a Ga dangling bond (backed by three As) near the interface of Al2O3 on In0.5Ga0.5As(110), 1.1 Å into the In0.5Ga0.5As from interface 1, the upper (110) face of In0.5Ga0.5As against Al2O3
functional: TASK
remark: one site in one model; one charge is only metastable; the same calculation in HSE06 failed its lab check on Si and SiC
Fermi level position above the In<sub>0.5</sub>Ga<sub>0.5</sub>As VBM where the stable charge state changes between +1 and 0: 0.91 eV